Computed values

We ran DFT (PBEsol) on Ni2/Rh(111) (energetically preferred flat adsorption geometry) and found that its minimum Ni–Ni distance within the cluster is 2.38 Å, its minimum distance to surface Rh atoms is 2.37 Å, its qB(cluster) is 0.26 e, its sum of the Hirshfeld spin moments of the cluster atoms is 1.0 μB and its cluster–substrate binding energy excluding the relaxation of the detached cluster (positive = bound) is 6.22 eV.
When the Σ65 (740)[001] symmetric tilt grain boundary in diamond-cubic Si is calculated with r2SCAN meta-GGA (remark: not checked against measurements), the grain boundary formation energy is 0.657 J/m² and the BFV (boundary free volume per unit area) is 0.03 Å.
We ran DD-PBE0 on HSE06 geometries on a pair made of H in an interstitial position and a missing Si atom in alpha-quartz SiO2 (charge -2, spin 1/2, about C1 symmetry, nucleus: Si with 5 O at 1.63 to 1.87 Å, 1.64 Å from the atom with the most spin) (remark: the isotropic part lacks core polarization) and found that its isotropic hyperfine interaction with the ²⁹Si nucleus is 51.6 MHz and its axial spin-dipolar term b of the ²⁹Si A-tensor (A∥ = a_iso + 2b) is -0.99 MHz.
When the band of the Zr-F stretch of F bonded to Zr (6 modes per cell) on fluorinated monoclinic ZrO2(-111), with 18.0 F per nm² (1.3 nm² cell) is calculated with r2SCAN+rVV10, the bond length averaged over the stretching bonds is 1.892 Å and the bond-parallel Cartesian force constant k∥ between the two bonded atoms is 22.6 eV/Å².
We ran r2SCAN+rVV10 on the reaction N-H* + HfI4 → N-HfI3* + HI (first ligand exchange) on β-Si3N4(0001) with 6.0 NH2 and 6.0 NH per nm² (1.50 nm² cell) (remark: this method missed its lab check on barriers; a lower path may exist) and found that its ΔETS with reactants at infinite separation as reference is -0.69 eV and its activation energy of the reverse reaction starting from an intermediate is 0.67 eV.
When the third transition state in the aqueous cleavage of the Ga-P bond of Ga(OH)2(H2O)-PH2 (a cluster model of GaP) by HCl (3 further explicit waters, etchant at 1 mol/L, its parts already together, a path on which the metal first binds the new group; at this point: Ga-P breaks) is calculated with ωB97M-V/SMD//B3LYP-D4, the Wiberg index of the scissile Ga–P bond to the leaving group is 0.23, the central Ga atomic charge (IAO) is 1.14 e and the intrinsic atomic orbital (IAO) charge of the departing phosphorus is 0.14 e.
We ran DFT (PBEsol) on wurtzite AlN co-doped with Mg (12.5% of cation sites) and Hf (12.5% of cation sites) (σ = 0, Al36Mg6Hf6N48 SQS (one configuration), homogeneous P reversal, wurtzite → h-BN-like → inverted wurtzite) (remark: the same calculation in r2SCAN+rVV10 missed its lab check; real films switch at far lower fields) and found that its intrinsic coercive field from max. dE/dP along the path, forward switching is 13.6 MV/cm and its ideal coercive field from the steepest point of the switching energy profile, backward is 13.8 MV/cm.
We ran HSE06 ΔSCF on r2SCAN+rVV10 geometries on an O atom (bonded to C, and to Hf of the surface) of intact adsorbed EtCOOH on amorphous HfO2 surface at a coverage of 6.7 OH per nm² (adsorption density 0.84 nm⁻²) (remark: not checked against measurements; one small patch, and a learned potential made the glass) and found that its core-level O 1s binding-energy shift (relative to O bonded to C in gaseous EtCOOH) is -0.73 eV.
When the reaction [C4H3S]* + Ru(tmm)(CO)3 → [C4H3S]Ru(tmm)(CO)2* + CO (Ru(tmm)(CO)3 = tricarbonyl(trimethylenemethane)ruthenium) at a full inhibitor layer of thiophene (bound by thiophene → C4H3S* + ½ H2; 3.9 per nm²) on bare TiN(100) (1.78 nm² cell, gas at 10 Pa) is calculated with transition-state theory on r2SCAN+rVV10 (remark: not checked against measurements; with estimated vibrations), the Arrhenius Ea of the reaction from the adsorbed state at 250 °C is 1.93 eV, the log10 of the frequency factor for reaction of the adsorbed molecule in s⁻¹ at 250 °C is 13.1, the log10(k/s⁻¹) from the adsorbed state at 250 °C is -5.5, the log kb (base 10, backward reaction, s⁻¹) at 250 °C is 8.8 and the log10 of the probability of reaction per gas-surface collision at 250 °C is -16.9.
We ran DFT (PBEsol) on aluminum and scandium co-doped monoclinic Hf0.5Zr0.5O2 (P21/c) on 3.12% and 3.12% of cation sites respectively, with 1.56% of O sites vacant for charge compensation (fully relaxed Hf15Zr15AlScO63 supercell, one special quasi-random structure) (remark: not checked against measurements) and found that its smallest of the three pseudocubic lattice parameters is 5.114 Å, its intermediate pseudocubic lattice constant is 5.176 Å and its largest pseudocubic lattice parameter is 5.268 Å.
When the reaction cyclo[CH(Si)CHCHCHCH]* → (Cp)* + Si* on Si-terminated ZrSi2(021) (axes c < a < b) is calculated with RPBE//rev-vdW-DF2 (remark: the saddle has no imaginary mode on a rigid slab), the forward activation barrier from the adsorbed reactant is 0.49 eV.
We ran harmonic transition-state theory on RPBE//rev-vdW-DF2 on the reaction chain-C6* → CCCCC* + C* on Ni/Si-terminated NiSi(111) (chain-C6: a chain of bare carbon atoms) (remark: the surface itself rearranges) and found that its log10 of the forward rate coefficient in s⁻¹ at 200 °C is -0.7, its log10 of the forward rate coefficient in s⁻¹ at 300 °C is 2.0, its log10 of the forward rate coefficient in s⁻¹ at 400 °C is 3.9 and its log10 of the reverse rate coefficient in s⁻¹ per surface site at 300 °C, for unit coverages of the reacting species is 0.7.
When a Ga atom (bonded to 4 O at 1.81 to 1.90 Å) in amorphous In-Ga-Zn oxide (In:Ga:Zn = 1:1:2) (defect-free, quenched sample 2) is calculated with r2SCAN with semicore states (remark: such values missed their lab check; a learned potential made the glass), the ⁷¹Ga C_Q is -25.4 MHz.
When an In atom (neighbours O at 2.10, 2.12, 2.20 and 2.33 Å; nearest metal Zn at 3.15 Å; 2.35 Å from the defect) with the most spin in its sphere at an O vacancy holding one H (charge 0; as H on metal; the missing O was bonded to 1 In, 1 Ga and 1 Zn; nearest metals Ga at 1.9 Å, Zn at 2.3 Å, In at 2.3 Å, Zn at 2.7 Å and In at 3.2 Å) in low-density a-InGaZnO4 model with ρ = 5.24 g·cm⁻³ is calculated with HSE06 on r2SCAN geometries (remark: not checked against measurements; a learned potential made the glass; it may ionize in a larger cell; this method's Ga and In couplings were 30 to 70% too small in two measured radicals; the isotropic part lacks core polarization; this form is never the stable one in HSE06), the ¹¹⁵In isotropic hyperfine coupling constant is 7227 MHz, the weakest principal hyperfine coupling to the indium-115 nucleus is 7137 MHz, the second-strongest principal hyperfine coupling to the indium-115 nucleus is 7147 MHz and the ¹¹⁵In hyperfine coupling tensor principal component (largest in magnitude) is 7398 MHz.
When tetrakis(dimethylamido)hafnium adsorbed on a full inhibitor layer of bis(dimethylamino)dimethylsilane (bound by SiMe2(NMe2)2 + H* → SiC4H12N* + C2H7N; 2.0 per nm²) on a-TiO2 with a surface OH coverage of 4.1 per nm² (1.46 nm² surface unit cell) is calculated with r2SCAN+rVV10 (remark: not checked against measurements; one patch of a glass that a learned potential made), the adsorption energy of the intact molecule, negative when bound is -0.88 eV.
We ran ωB97X-D3(BJ) on gaseous SiH3Cl and found that its dipole moment is 1.34 D.
When the reaction CuCl* + Al* → AlCl* + Cu* on Al-terminated θ-CuAl2(001) is calculated with harmonic transition-state theory on rev-vdW-DF2 (remark: this method missed its lab check on barriers; the saddle is only one stage's, and another may be higher; DFT didn't follow the whole path), the log10(kf/s⁻¹) at 200 °C, per site at unit coverages is 6.9, the log10(kf/s⁻¹) at 300 °C, per site at unit coverages is 7.9 and the log10(kf/s⁻¹) at 400 °C, per site at unit coverages is 8.7.
We ran r2SCAN meta-GGA on H in an interstitial position in Ta2C in P-3m1, trigonal (lowest-energy site, H coordinated by 4 Ta) and found that its lowest of the three local vibrational mode energies of H (host atoms fixed) is 158 meV, its H vibrational energy ħω (middle of three modes, frozen host lattice) is 158 meV and its highest H vibrational frequency ħω in the rigid-lattice approximation is 206 meV.
When an O atom (bonded to 2 In and 1 Zn at 1.92 to 2.09 Å) in non-crystalline In–Ga–Zn oxide with [In]:[Ga]:[Zn] = 4:1:1 (melt-quench model no. 2, without defects) is calculated with r2SCAN with semicore states (remark: such values missed their lab check; a learned potential made the glass), the ¹⁷O quadrupole coupling C_Q (eQV_zz/h) is 4.24 MHz.
When the initial adduct of Al(CH3)3 with Si(OH)(CH3)(OSiH3)2 in their gas-phase reaction to form Al(OSi(CH3)(OSiH3)2)(CH3)2 and CH4 (singlet; second reactant: a molecular model of a silanol beside a methyl; surface modeled: a low-k organosilicate) is calculated with PW6B95-D3(BJ)//ωB97X-D3(BJ) (remark: not checked against measurements), the enthalpy at 298 K with respect to the infinitely separated reactants is -79.4 kJ/mol.
We ran DFT (PBEsol) on Lu5Si3 in P6_3/mcm, hexagonal (geometry optimized at the r²SCAN level) and found that its Sharvin conductance per unit area through the (0001) plane is 0.231 ×10¹⁵ S/m², its Sharvin conductance per unit area through the (10-10) plane is 0.207 ×10¹⁵ S/m², its Sharvin conductance per unit area through the (11-20) plane is 0.207 ×10¹⁵ S/m² and its Sharvin conductance per unit area through the (10-11) plane is 0.229 ×10¹⁵ S/m².
We ran DFT (PBEsol) on monoclinic (P21/c) ZrO2 with Si on 6.25% of the cation sites (clamped to the polar phase's (001) plane at +2% biaxial strain, in its own lowest orientation, one quasi-random Zr30Si2O64 cell) (remark: not checked against measurements) and found that its smallest of the three pseudocubic lattice parameters is 5.118 Å, its intermediate pseudocubic lattice constant is 5.139 Å and its largest pseudocubic lattice parameter is 5.396 Å.
When the reactant complex (RC) for HfCl4 + Si(CH3)(OSiH3)3 → Hf(CH3)Cl3 + SiCl(OSiH3)3 in the gas phase (singlet; second reactant: a molecular model of a methyl; surface modeled: a low-k organosilicate) is calculated with ωB97X-D3(BJ), the S − ΣS(free reactants) at 298 K, 1 bar is -184.8 J/(mol K), the length of the extra hafnium-oxygen bond connecting the two reaction partners is 2.30 Å, the Hf–O Mayer BO (additional inter-reactant bond) is 0.32 and the Hirshfeld fragment charge (first reactant) is -0.11 e.
We ran harmonic transition-state theory on r2SCAN+rVV10//rev-vdW-DF2 on surface decomposition of SiIOCH3* to SiOCH3* + I* on the Si termination of NbSi2(10-12) (remark: the same calculation in rev-vdW-DF2 missed its lab check on barriers) and found that its log10 of the reverse rate coefficient in s⁻¹ per surface site at 300 °C, for unit coverages of the reacting species is 3.4.